Formula  Space group  Theory  Mixing enthalpy with respect to Pm3̄m KCl and Pm3̄m KBr [meV atom⁻¹]
tetragonal K₂BrCl  P4/mmm, No. 123  GGA-PBE  8.448